r2SCAN on r2SCAN+rVV10 geometries predicts that a surface O atom (bonded to H and Si, and to Ti of the adsorbate; donating an H bond to O; level with the adsorbate-free surface's top heavy atom) beside intact adsorbed TiBr4 on (101) face of alpha-cristobalite SiO2 carrying 4.9 hydroxyls per square nanometre as single silanols (coverage 0.61 per nm²) has a ground-state Bader charge of O of -1.49 e and a Bader charge on O in the core-hole state, including the charge of the hole of -0.93 e.

RPBE//rev-vdW-DF2 predicts that the dissociation of adsorbed SiClF3 into adsorbed SiClF2 and F on the Co/Si-terminated CoSi(100) surface (remark: only an estimate, as no saddle converged) has an ETS − E(gas-phase reactant) of 1.09 eV.

transition-state theory on ωB97M-V//PBE0-D3(BJ) gives the gas-phase reaction GaCl2(NiPr2) → GaHCl2 + iPrN=CMe2 (remark: not checked against measurements) a common logarithm of the unimolecular rate coefficient in the high-pressure limit (s⁻¹), 200 °C of -3.3, a common logarithm of the unimolecular rate coefficient in the high-pressure limit (s⁻¹), 300 °C of -0.4 and a common logarithm of the unimolecular rate coefficient in the high-pressure limit (s⁻¹), 400 °C of 1.7.

r2SCAN+rVV10 gives the etch step HBr(g) → Br (on 2 Hf) + H (on 1 O) (HBr splitting its H-Br bond, starting over Hf and O) on bare (001) surface of monoclinic HfO2 (1.06 nm² cell) (remark: not checked against measurements; other bonds change too; the surface is metastable, as it has a lower form) a ΔE_rxn for the same dissociation from isolated reactants to the lowest-energy product located (not necessarily the bonding shown in the equation) of -3.11 eV.

DFT (r2SCAN) gives an added oxygen atom in amorphous Ru37Ta37N26 (in one cell, at the most stable site, with nearby atoms Ta 1.98, Ta 2.03, Ta 2.03, Ru 2.13 Å away, without zero-point energy) (remark: not checked against measurements; a learned potential made the glass) an E_sol (most stable site, per atom, vs. triplet O2 gas) of -2.99 eV.

hybrid DFT (HSE06) gives Co substituting for W in 2H-tungsten disulphide a Co–S nearest-neighbour bond length for charge 0 of 2.40 Å, a Δr(Co) from the lattice site, q = 0 of 0.07 Å, a Co–S nearest-neighbour bond length for charge -1 of 2.40 Å, a Δr(Co) from the lattice site, q = -1 of 0.01 Å, a Co–S nearest-neighbour bond length for charge -2 of 2.38 Å and a Δr(Co) from the lattice site, q = -2 of 0.01 Å.

r2SCAN on r2SCAN+rVV10 geometries predicts that an N atom (bonded to 2 H and N, and to Cu of the surface) of intact adsorbed MeNHNH2 on bare (111)-oriented copper surface (coverage 1.14 per nm²) has a ground-state Bader charge of N of -0.81 e, a Bader charge on N in the core-hole state, including the charge of the hole of -0.98 e and an increase in the adsorbate's Bader electron population with the core hole (an overestimate of the charge transfer) of 0.54.

rev-vdW-DF2//r2SCAN+rVV10 predicts that the reaction O-H* + Ru(EtCp)2 → O-Ru(EtCp)* + EtCpH (Ru(EtCp)2 = bis(ethylcyclopentadienyl)ruthenium) on amorphous MoO3 slab with a surface OH density of 4.1 per nm², modeling the native oxide on molybdenum (1.46 nm² cell) (remark: r2SCAN+rVV10 missed its lab check on barriers; one patch of a glass that a learned potential made) has a TS energy relative to separated reactants of 0.01 eV.

scalar-relativistic ωB97M-V gives a pair of neutral Ne and Ir atoms in vacuum (lowest electronic state found, head-on collision, by centre-of-mass energy) (remark: not checked against measurements; lacks spin-orbit coupling, which matters here) a closest-approach distance at 1 eV of 2.074 Å, a closest-approach distance at 3 eV of 1.739 Å, a closest-approach distance at 10 eV of 1.458 Å, a closest-approach distance at 30 eV of 1.220 Å and a closest-approach distance at 100 eV of 0.962 Å.

r2SCAN ΔSCF on r2SCAN+rVV10 geometries gives a surface N atom (bonded to 2 H and Al, and to Al of the adsorbate; donating an H bond to N; level with the adsorbate-free surface's top heavy atom) beside the adsorbed product of the step N-H* + N-AlMe2* → (N)2AlMe* + CH4 (earlier: AlMe3 monomer binds at N-H and loses Me as CH4) on AlN(10-10) fully covered with Al-NH2 and N-H groups (one NH2 per top Al, one H per top N) (coverage 1.08 per nm²) (remark: its lab check passed, but had no case like this; the product may have lower forms) a N 1s core-level binding energy (CLBE, from the surface's pre-adsorption vacuum level, aligned to one measured peak) of 402.93 eV, a ΔEB(N 1s) relative to the substrate line of 2.06 eV, a N 1s CLS in the initial-state approximation, relative to the substrate peak of 0.96 eV and a N 1s core-level shift from the substrate line (final-state part only) of 1.10 eV.

HSE06 + transition-state theory with a kT/h prefactor gives a near-interface Ge dangling-bond defect backed by one Ge and two Si at SiO2 on relaxed Si0.5Ge0.5(001) (0.9 Å into the Si0.5Ge0.5 from interface 1, total charge 0, reaction: Ge• + H2O → Ge-OH + H) (remark: one path at one site in one model; the released atom ends up bonded, not free; the products have a lower arrangement; not checked against measurements) a log10 of the reverse-reaction rate per second with zero-point vibrational energy correction, 125 °C of 8.6 and a log10 of the reverse-reaction rate per second with zero-point vibrational energy correction, 400 °C of 10.6.

scalar-relativistic MP2 predicts that a pair of neutral Ni and Mo atoms in vacuum (lowest electronic state found, classical scattering by the repulsive part of the potential, by centre-of-mass energy) (remark: not checked against measurements; less sure, as one determinant describes the pair poorly; far from CCSD(T), as second order isn't enough) has a MTCS at 100 eV of 3.69 Å², a MTCS at 300 eV of 2.39 Å², a MTCS at 1000 eV of 1.37 Å² and a MTCS at 3000 eV of 0.738 Å².

hybrid DFT (HSE06) gives Nb substituting for Si in β-silicon nitride (net spin 2 μB at charge -1 and 1 μB at charge -2) (remark: such values missed their lab check) an E_rel (q = -1, from the q = -2 geometry) of 1.23 eV, a dimensionless Huang–Rhys coupling constant S for the defect relaxing in charge state -1 from its charge -2 geometry of 25, an effective phonon energy at charge -1, -1/-2 configuration coordinate of 44 meV, an E_rel (q = -2, from the q = -1 geometry) of 0.85 eV, a dimensionless Huang–Rhys coupling constant S for the defect relaxing in charge state -2 from its charge -1 geometry of 19 and an effective phonon energy at charge -2, -1/-2 configuration coordinate of 37 meV.

r2SCAN + Boltzmann transport with a constant relaxation time gives TaBe12 in I4/mmm, #139 (r2SCAN structure) (remark: this method missed its lab check on Hall coefficients for a constant mean free path) a low-field ordinary Hall constant at 295 K for a field applied along the a direction (positive if hole-like) of 3.70 ×10⁻¹⁰ m³/C, a weak-field ordinary Hall constant at 295 K for a c-axis field (positive if hole-like) of 6.74 ×10⁻¹⁰ m³/C and an ordinary Hall effect (OHE) coefficient averaged over orientations at 295 K (weak field, negative for electrons) of 4.72 ×10⁻¹⁰ m³/C.

B3LYP-D4/C-PCM predicts that the second transition state in the aqueous oxidation of the Si-Ge bond of Si(GeH3)(OH)2-GeH3 (a cluster model of SiGe) by HO2⁻ (3 further explicit waters, etchant at 1 mol/L, multistep oxidation; at this point: Ge-O forms, Si-Ge breaks, O-O breaks and H transfer) has an internuclear distance of the scissile Si–Ge bond to the leaving group of 2.589 Å and an imaginary frequency magnitude of 419 cm-1.

r2SCAN on r2SCAN+rVV10 geometries gives the reaction Si-O + HCl → Si-Cl + H-O of one molecule with one Si-O bond in carbon-doped oxide (SiCOH) with one CH3 per Si (amorphous Si22C22O33H66 model) (at one 1.61 Å bond picked as typical, with the attacked Si bonded to 3 O and 1 C, and the leaving O to 2 Si at an angle of 149° to the bond) (remark: the same calculation in r2SCAN+rVV10 missed its lab check on reaction energies; the glass is a bond-switching model) an energy of reaction from the separated gas molecule and glass, negative when energetically favored of 0.69 eV.